## fluorinated monoclinic HfO2(001), with 7.6 bridging F per nm², then modified (added HF: 0.9 per nm²), recoil ejection of HfF from the surface, kick along the outward normal to the group HfF as a whole, which has 4 Hf-O and 2 Hf-F bonds to the surface and whose Hf lies 1.74 Å below the highest atom, 1.06 nm² cell at 0 K, one trajectory after a recoil of 14.12 eV
r²SCAN molecular dynamics results
remark: may be off, as the trajectory didn't conserve energy well
polar emission angle of HfF3(OH) on clearing the surface: 26 degrees
parallel kinetic energy E∥ of HfF3(OH) on clearing the surface: 0.50 eV
rovibrational kinetic energy of HfF3(OH) as it clears the surface: 0.57 eV
slab kinetic energy as HfF3(OH) clears the surface: 1.87 eV
maximum atomic displacement in the slab as the HfF3(OH) clears the surface: 3.27 angstrom